DFT results

H2O adsorbed on a full inhibitor layer of (dimethylamino)trimethylsilane (bound by SiMe3(NMe2) + H* → SiC3H9* + C2H7N; 3.9 per nm²) on amorphous Ta₂O₅ with 4.7 OH per 100 Å² of surface (simulation cell cross-section 1.27 nm²) was studied in optB88-vdW//r²SCAN+rVV10 (remark: r2SCAN+rVV10 missed its lab check on layers' densities and losses; one patch of a glass that a learned potential made; the slab has a lower form), where its ΔE_ads for the molecularly adsorbed state (negative = stable) equals -0.74 eV. the gas-phase silylation Ru(acac)2(CO)2 + SiH4 → Ru(SiH3)(acac)(CO)2 + Hacac (Hacac: acetylacetone (enol), acac: acetylacetonate) was studied in r²SCAN-D4//ωB97X-D3(BJ) (remark: not checked against measurements), where its enthalpy of reaction at 298 K equals 14.9 kJ mol⁻¹. Within RPBE on rescaled r²SCAN geometries, cleavage through a sheet of interstitial N in the (111) plane of Cu (Fm-3m) (4.52 N per nm² or 1 per 4 primitive cells of the plane, neutral cell, cut between atomic planes 2.06 Å apart) (remark: not checked against measurements) is found to have a change in rigid work of separation per N atom relative to the pure crystal of -0.26 eV, a rigid-block cohesive strength estimated at the separation of maximum traction in r2SCAN of 17.2 GPa and a relative change in maximum cleavage stress with respect to the pristine crystal, estimated at the separation where the r²SCAN traction peaks of -0.7 %. Within r²SCAN+rVV10, polar orthorhombic (Pca21) Hf0.5Zr0.5O2 with Ti on 6.25% of the cation sites (stress-free, one quasi-random Hf15Zr15Ti2O64 cell, uniform polarization reversal with oxygen crossing the cation planes, through Pbcm) (remark: this method missed its lab check; real films switch at far lower fields) is found to have an E_c,int from the path's maximum slope, forward direction of 14.6 MV/cm and an ideal coercive field from the steepest point of the switching energy profile, backward of 14.6 MV/cm. WC-type molybdenum monocarbide (crystal structure from r2SCAN) was studied in r²SCAN with spin–orbit coupling, where its areal ballistic conductance for transport normal to the (0001) plane equals 0.336 ×10¹⁵ S/m², its areal ballistic conductance for transport normal to the (10-10) plane equals 0.435 ×10¹⁵ S/m², its areal ballistic conductance for transport normal to the (11-20) plane equals 0.438 ×10¹⁵ S/m² and its areal ballistic conductance for transport normal to the (10-11) plane equals 0.439 ×10¹⁵ S/m². gaseous InF3(C2H4) (name: (ethylene)trifluoroindium) was studied in ωB97X-D3(BJ), where its In–F distance (center to ligand) equals 1.943 angstrom, its In–C distance (center to ligand) equals 2.633 angstrom, its smallest C2H4-In-F angle equals 94 degrees, its largest C2H4-In-F angle equals 100 degrees, its F-In-F bond angle (min.) equals 118 ° and its maximum F-In-F angle equals 119 °. Within HSE06 on r²SCAN geometries, gallium-doped 4H-SiC (P6_3mc) containing 3.0×10²¹ cm⁻³ of substitutional Ga_Si (6.25% of that sublattice) (ordered array of neutral impurities on hexagonal (h) sites, 4 nearest-neighbor C, pure host's r2SCAN lattice, local symmetry 3m, spin-orbit coupling neglected) (remark: not checked against measurements; another form is close in energy, and other methods may prefer it; its carriers are neither clearly free nor bound; the valence band edge is ill-defined) is found to have an energy of the lowest minority-spin VBM-derived level relative to the undoped VBM of -0.262 eV, a share of the valence-band-edge spectral weight in its lowest-energy split component (minority spin) of 47 %, a shift due to doping of the second-lowest minority-spin level arising from the splitting of the valence band maximum (VBM) of 0.787 eV and a spectral weight of the second-lowest-energy component of the split valence band maximum in the minority-spin channel of 49 %. the third transition state in the aqueous cleavage of the Si-Si bond of Si(SiH3)2(OH)-SiH3 (a cluster model of silicon) by HF2⁻ (1 further explicit water, etchant at 1 mol/L, associative path; at this point: H transfer) was studied in ωB97M-V/SMD//B3LYP-D4, where its intrinsic atomic orbital partial charge on the central silicon atom equals 1.10 e and its q_IAO(leaving Si) equals -0.13 e. A Zn atom (bonded to 4 O; 3.97 Å from the defect) at an O vacancy holding two H (charge 0; as two H on metals; the missing O was bonded to 4 Zn; nearest metals Zn at 1.9 Å, Zn at 2.0 Å, Zn at 2.1 Å, Zn at 2.1 Å and Zn at 3.7 Å) in amorphous In-Ga-Zn oxide (In:Ga:Zn = 1:1:4) was studied in LAK on r²SCAN geometries (remark: such values missed their lab check; a learned potential made the glass; includes a lasting rearrangement of the glass), where its C_Q (e²qQ/h) of ⁶⁷Zn equals 25.5 MHz. An O atom (bonded to 2 In, 1 Ga and 1 Zn; 2.97 Å from the defect) at an O vacancy holding two H (charge +2; as one H on metal and a hydroxyl; the missing O was bonded to 3 In and 1 Zn; nearest metals Zn at 1.8 Å, In at 2.1 Å, In at 2.4 Å, In at 2.4 Å and Ga at 3.8 Å) in In-Ga-Zn oxide (amorphous, 2:1:1 metal atomic ratio) was studied in HSE06 on r²SCAN geometries (remark: such values missed their lab check; a learned potential made the glass), where its electric quadrupole coupling constant C_Q of the O-17 nucleus equals -2.07 MHz. Pca2₁ Hf₀.₅Zr₀.₅O₂ with 6.25% La on cation sites, compensated by vacancies on 1.56% of O sites (on a (111) polar-phase template at +1% epitaxial strain, in its own energetically favored orientation, one Hf₁₅Zr₁₅La₂O₆₃ quasirandom configuration) was studied in r2SCAN meta-GGA (remark: not checked against measurements), where its calculated bandgap (counting any defect levels) equals 3.98 eV. the 8-formula-unit CaTiO₃ perovskite supercell with 7 Hf substituted for Ti (one quasirandom cell at its zero-stress lattice parameters, P-1 space group, pseudocubic axes ordered a ≤ b ≤ c) was studied in r²SCAN+rVV10 (remark: this method missed its lab check), where its soft-mode wavenumber along a equals 92 1/cm, its soft TO mode frequency for E ∥ b equals 246 1/cm, its frequency of the c-polarised soft phonon equals 195 1/cm, its Δε_soft/ε_ion along a equals 0.17, its soft-mode fraction of the ionic dielectric constant along b equals 0.09 and its soft-mode fraction of the ionic dielectric constant along c equals 0.14. the clean Al(100) surface after uptake of 12.6 F atoms/nm² (1.27 nm^2 surface supercell) was studied in r²SCAN+rVV10 (remark: a rebuilt layer, which a real surface needn't reach; from a provisional projection), where its pre-modification mean ICOHP of the Al-Al back bonds that survive, at surface Al that becomes bonded to 1 added F equals -1.99 eV and its bond-averaged ICOHP for intact back bonds from surface Al with 1 added F to neighboring Al, after modification equals -1.88 eV. Within r²SCAN on HSE06 geometries, Cᵢ in 3C-silicon carbide (3C, q = 0, S = 1, approx. D_2d) (remark: such values missed their lab check; not corrected for spin contamination) is found to have a spin-spin contribution to the zero-field splitting D of 2557 MHz and a magnitude of the spin-spin contribution to the fine-structure parameter E of 0.00 MHz. Pbca Hf₀.₅Zr₀.₅O₂ with 3.12% Ca cation-site substitution, 1.56% compensating O-site vacancies and 1.56% uncompensated O-site vacancies (relaxed lattice parameters and positions (zero stress), one Zr₁₆Hf₁₅CaO₆₂ SQS, no configurational averaging) was studied in DFT-LDA (remark: not checked against measurements), where its shortest axis of the pseudocubic unit cell equals 4.975 angstrom, its middle pseudocubic lattice parameter equals 5.038 angstrom and its longest pseudocubic lattice constant equals 5.194 angstrom. Within r²SCAN+rVV10 on rev-vdW-DF2 geometries, an ordered monolayer of the thiol C11H25NS (R-SH → RS* + ½ H2, R = 11-aminoundecyl) on clean Au(111) (3.92 × 10¹⁴ molecules/cm², 2 per cell) (remark: not checked against measurements; without the herringbone reconstruction) is found to have a bare-surface work function Φ_0 of 5.30 eV. Within DFT-LDA, the perovskite polymorph of BaTiO₃ ((001) film at +1% biaxial strain, space group Amm2, pseudocubic axes a ≤ b, single domain at 0 K and fixed strain) (remark: the same calculation in r2SCAN+rVV10 missed its lab check; the cell is polar, so this may be a frozen ferroelectric's response) is found to have an out-of-plane dielectric constant between fields of ±1 MV/cm of 159, a field-induced polarization perpendicular to the film at 1 MV/cm of 14.02 μC/cm2 and an out-of-plane energy storage density at 1 MV/cm of 5.34 J/cm³. Within r2SCAN meta-GGA, F hopping between interstitial positions in trinickel silicide (Ni₃Si) (Pm-3m) (highest saddle point along the three-dimensional migration path, F adjacent to 4 Ni and 2 Si) is found to have a d_min(F-Ni) of 1.85 angstrom, a d_min(F-Si) of 2.21 angstrom, a F offset from the nearest ideal Ni position of 1.27 angstrom and a jump length λ of the fluorine atom of 1.93 angstrom. Within optB88-vdW on rev-vdW-DF2 geometries, an ordered monolayer of the phosphonic acid C18H39O3P (R-PO(OH)2 → RPO3H* + H*, R = octadecyl, H* on a surface anion) on bare anatase TiO2(101) (2.58 molecules per nm², 1 per cell) (remark: not checked against measurements) is found to have a ΔE_rxn per molecule (vs uncoated surface + gas, negative if favourable) of -4.43 eV. Within r2SCAN meta-GGA, a Ga atom (neighbours O at 1.88, 1.90 and 1.90 Å; H at 2.13 Å; nearest metal Zn at 2.72 Å; 1.7 Å from the defect) with the most spin in its sphere at an O vacancy holding one H (charge 0; as H on metal; the missing O was bonded to 1 Ga and 2 Zn; nearest metals Ga at 1.7 Å, Zn at 1.8 Å, Zn at 2.2 Å, Zn at 2.6 Å and Ga at 3.2 Å) in amorphous In-Ga-Zn oxide (In:Ga:Zn = 1:3:6) (remark: a learned potential made the glass; this form is never the stable one in HSE06) is found to have a s-like net spin within the atom's PAW radius of 0.117 electrons, a p-orbital spin population in the atom's PAW sphere of 0.104 electrons and a spin-up minus spin-down d occupation in the atom's PAW sphere of 0.003 electrons. F interstitial in 1:2:1 (In:Ga:Zn) amorphous In-Ga-Zn oxide (average over sites, Fermi energy at the conduction band bottom, with respect to ½F₂) was studied in HISS (remark: a learned potential made the glass; not checked against measurements), where its E_form, charge state -1 equals -3.85 eV. Within DFT (PBEsol), Gd-doped antipolar orthorhombic Pbca Hf₀.₅Zr₀.₅O₂ with 6.25% Gd on the cation sites and 1.56% charge-compensating O vacancies on the O sites (on a (001) polar-phase template at +3% epitaxial strain, in its own energetically favored orientation, one Hf₁₅Zr₁₅Gd₂O₆₃ quasirandom configuration) (remark: not checked against measurements) is found to have a film energy relative to the polar orthorhombic phase (Pca2_1) film of -23.3 meV per formula unit. the (012) twin boundary in monoclinic HfO2 was studied in r2SCAN meta-GGA (remark: not checked against measurements; a lower structure may exist; the cut leaves faces that lie above the crystal's plain ones; may depend on the cell's size; the boundary is a wide layer), where its work of separation of the interface equals 2.56 J m-2. Within r²SCAN on HSE06 geometries, Sn(Zn) in wurtzite zinc(II) oxide (P6₃mc) (charge +1, spin 1/2, about C3v symmetry, nucleus: Sn with 4 O at 2.01 to 2.02 Å, part of the defect and with the most spin) (remark: probably depends on the cell's size; the isotropic part lacks core polarization) is found to have an a_iso(¹¹⁹Sn) of -6979 MHz and an anisotropic part (A∥ − a)/2 of the ¹¹⁹Sn hyperfine interaction of -0.47 MHz. Within PBEsol on rescaled r²SCAN geometries, a freestanding (100) thin film (t = 0.45 nm) of ruthenium aluminide (RuAl) (Pm-3m) (3-atomic-layer slab with two Al-terminated surfaces) is found to have a maximum magnetic moment per atomic site of 0.09 μB, a lowest site magnetic moment (largest moment taken as positive) of 0.02 μB and a sum of local magnetic moments per 3-atom cell of 0.13 μB. A nearest-neighbor Ga(Si)–Al(Si) pair in diamond cubic silicon (Fd-3m) (charge -1, spin 1/2, about C3v symmetry, nucleus: Al with 3 Si at 2.41 Å and 1 Ga at 2.60 Å, part of the defect, 2.6 Å from the atom with the most spin) was studied in HSE06 hybrid DFT (remark: the isotropic part lacks core polarization), where its isotropic component of the aluminum-27 hyperfine interaction equals 53.0 MHz and its ²⁷Al anisotropic hyperfine constant b (A∥ = a + 2b) equals 30.8 MHz. Within harmonic transition-state theory on RPBE//rev-vdW-DF2, the surface reaction CH₂CHCHC* → CHCHCHC* + H* on the Al-terminated γ-TiAl(110) surface is found to have a log10(k_f/s⁻¹) at 200 °C of 5.2, a log10(k_f/s⁻¹) at 300 °C of 6.5, a log10(k_f/s⁻¹) at 400 °C of 7.5 and a log10 k_b (s⁻¹ per site, unit coverages) at 300 °C of 2.6. Within r2SCAN meta-GGA, N_O in low-density a-InGaZnO₄ (5.53 g/cm³) (oxygen site, original nearest neighbors: Ga 1.86 Å, Zn 1.96 Å, In 2.11 Å) (remark: a learned potential made the glass; not checked against measurements, and a related check on crystals missed; a single hole may be bound too weakly; one site in one model) is found to have an effective correlation energy U_eff of 0.18 eV. Within rev-vdW-DF2, Cr substitutional at the Zr site of freestanding single-layer 1T-ZrSe₂ (remark: depends on the cell's size; a lower bound, as the guest's own compounds aren't counted; not checked against measurements) is found to have an energy of formation when neutral, zirconium-rich, taking chromium from its bcc crystal of 3.10 eV and an energy of formation when neutral, selenium-rich, taking chromium from its bcc crystal of -0.79 eV. Within HSE06 on r²SCAN geometries, an O atom (bonded to 2 In and 1 Ga; 2.95 Å from the defect) at an O vacancy holding two H (charge 0; as two H on metals; the missing O was bonded to 3 In and 1 Ga; nearest metals Ga at 1.9 Å, In at 2.2 Å, In at 2.3 Å, In at 2.5 Å and In at 3.4 Å) in amorphous In-Ga mixed oxide with a molar In-to-Ga ratio of 2:1 (remark: such values missed their lab check; a learned potential made the glass) is found to have an electric quadrupole coupling constant C_Q of the O-17 nucleus of 5.43 MHz. Within r2SCAN meta-GGA, boron diffusing along a symmetric Σ3 (111)[1-10] tilt grain boundary in BCC tungsten (remark: this method missed its lab check) is found to have an E_m(B_i) along [1-10] of 2.44 eV and an E_m(B_i) along [11-2] of 2.44 eV. Within r²SCAN-D4//ωB97X-D3(BJ), gaseous H2O2 (name: hydrogen peroxide) is found to have a first adiabatic ionization energy of 10.29 eV.